Compound	Space group	Case	Method	Remark	Result
MgZr5Zn4	P4/mmm	(101) surface, 13.0 Å film	hybrid DFT (HSE06)	-	electronic density of states near the Fermi level (within about 0.2 eV) 0.566 states/eV per atom
Nb5VW4	#123	-	hybrid DFT (HSE06)	-	electronic density of states near the Fermi level (within about 0.2 eV) 0.762 states/eV per atom
AlCa2Sr	#99	(110) facet, film thickness 8.2 Å	r2SCAN+rVV10	-	electronic density of states near the Fermi level (within about 0.2 eV) 0.880 states/eV per atom
2H-VSe2	P63/mmc	sheet, 3 layers	HLE17	-	electronic density of states near the Fermi level (within about 0.2 eV) 0.208 states/eV per atom; spin polarization P close to the Fermi level 98.95 %; max. atomic spin moment m_s 1.795 μ_B
PS4Sc4	#87	(110) facet, film thickness 5.8 Å	DFT (r2SCAN)	-	electronic density of states near the Fermi level (within about 0.2 eV) 0.605 states/eV per atom
CuIn3	P21/m	(110) surface, 7.1 Å film	hybrid DFT (HSE06)	doubtful	electronic density of states near the Fermi level (within about 0.2 eV) 0.293 states/eV per atom
CLa6Sb2	-	thin (111)-oriented layer, approximately 12 Å thick, indexed in the ordered unit cell, with Gd on the outermost La sites	DFT (r2SCAN)	-	electronic density of states near the Fermi level (within about 0.2 eV) 0.743 states/eV per atom; spin polarization P close to the Fermi level 23.96 %; max. atomic spin moment m_s 7.067 μ_B
HfIr2Mg	#225	(110) facet, film thickness 4.5 Å	DFT (r2SCAN)	doubtful	electronic density of states near the Fermi level (within about 0.2 eV) 0.344 states/eV per atom
CoTa2	#140	(100) facet, film thickness 12.1 Å	hybrid DFT (HSE06)	-	electronic density of states near the Fermi level (within about 0.2 eV) 0.671 states/eV per atom
AgGa2Sc2	#127	(100) facet, film thickness 10.1 Å	hybrid DFT (HSE06)	-	electronic density of states near the Fermi level (within about 0.2 eV) 0.611 states/eV per atom
Co2Ni4Pd3	#12	(001) facet, film thickness 16.5 Å	DFT (PBEsol)	-	electronic density of states near the Fermi level (within about 0.2 eV) 1.220 states/eV per atom; spin polarization P close to the Fermi level -75.43 %; max. atomic spin moment m_s 2.066 μ_B
Co3Fe3Mn	#160	(11-20) facet, film thickness 6.1 Å	DFT (r2SCAN)	-	electronic density of states near the Fermi level (within about 0.2 eV) 0.703 states/eV per atom; spin polarization P close to the Fermi level -62.98 %; max. atomic spin moment m_s 4.180 μ_B
AuMoTi2	#123	-	mBEEF	-	electronic density of states near the Fermi level (within about 0.2 eV) 0.764 states/eV per atom; average Fermi velocity 3.590 10⁵ m/s
Y3NiGa3Si2	P-62m	-	DFT (LDA)	-	electronic density of states near the Fermi level (within about 0.2 eV) 0.466 states/eV per atom
Rh3W	#194	(10-11) facet, film thickness 15.9 Å	DFT (r2SCAN)	-	electronic density of states near the Fermi level (within about 0.2 eV) 0.876 states/eV per atom
Co4Ni	#12	-	rev-vdW-DF2+SOC	-	electronic density of states near the Fermi level (within about 0.2 eV) 1.116 states/eV per atom; max. atomic spin moment m_s 1.583 μ_B; largest absolute orbital contribution to an atom's magnetic moment 0.069 μ_B
AlCuNb	#107	-	hybrid DFT (HSE06)	-	electronic density of states near the Fermi level (within about 0.2 eV) 0.324 states/eV per atom; average Fermi velocity 6.112 10⁵ m/s
Ca2LaGa6	P6/mmm	(10-10) surface, 12.7 Å film	hybrid DFT (HSE06)	-	electronic density of states near the Fermi level (within about 0.2 eV) 0.638 states/eV per atom
CoGe2Nb	#129	(100) facet, film thickness 3.7 Å	DFT (LDA)	-	electronic density of states near the Fermi level (within about 0.2 eV) 0.825 states/eV per atom
Zr2Pd4ZnAl	P-3m1	(10-10) surface, 7.4 Å film	DFT (r2SCAN)	-	electronic density of states near the Fermi level (within about 0.2 eV) 0.513 states/eV per atom
BaGeAs	P-6m2	(11-20) surface, 18.3 Å film	hybrid DFT (HSE06)	-	electronic density of states near the Fermi level (within about 0.2 eV) 0.215 states/eV per atom
LaRhSn	#189	(10-10) facet, film thickness 6.4 Å	r2SCAN+SOC	-	electronic density of states near the Fermi level (within about 0.2 eV) 0.612 states/eV per atom
C3HfNbV	#156	(11-20) facet, film thickness 4.7 Å	DFT (r2SCAN)	-	electronic density of states near the Fermi level (within about 0.2 eV) 0.417 states/eV per atom
ordered PdIn0.5Al0.5	-	thin (110)-oriented layer, approximately 9 Å thick, with Hf on the outermost Al sites	DFT (LDA)	-	electronic density of states near the Fermi level (within about 0.2 eV) 0.605 states/eV per atom
GaMg	#187	(11-20) facet, film thickness 9.5 Å	vdW-DF2	doubtful	electronic density of states near the Fermi level (within about 0.2 eV) 0.443 states/eV per atom
AlLaPt4Zn2	#166	(10-10) facet, film thickness 4.9 Å	hybrid DFT (HSE06)	doubtful	electronic density of states near the Fermi level (within about 0.2 eV) 0.437 states/eV per atom
CrRh5	#189	-	HSE12s	-	electronic density of states near the Fermi level (within about 0.2 eV) 0.894 states/eV per atom
ordered Ta0.75Nb0.25P	#44	(100) facet, film thickness 6.6 Å	DFT (PBEsol)	-	electronic density of states near the Fermi level (within about 0.2 eV) 0.569 states/eV per atom
inverse Heusler CoMn2Sb	-	(110) facet, film thickness 8.3 Å	vdW-DF-cx	doubtful: the run may have ended in a false, metastable or unconverged electronic or spin state	electronic density of states near the Fermi level (within about 0.2 eV) 1.104 states/eV per atom; spin polarization P close to the Fermi level -12.45 %; max. atomic spin moment m_s 3.483 μ_B
AuBaIn3	#107	(100) facet, film thickness 7.1 Å	hybrid DFT (HSE06)	doubtful	electronic density of states near the Fermi level (within about 0.2 eV) 0.428 states/eV per atom
Ga2Sc3Zn7	#12	(100) facet, film thickness 4.2 Å	DFT (PBEsol)	doubtful	electronic density of states near the Fermi level (within about 0.2 eV) 0.729 states/eV per atom
La3Cu	P4/mmm	-	r2SCAN+SOC	-	electronic density of states near the Fermi level (within about 0.2 eV) 1.379 states/eV per atom; average Fermi velocity 3.251 10⁵ m/s